Calculated properties

Crystal; Symmetry; Method; Resistivity × MFP, worst axis [×10⁻¹⁶ Ω m²]; Spin polarization of the current [%]
tetragonal Fe2CuGa; No. 123; DFT (r2SCAN); 10.2; 58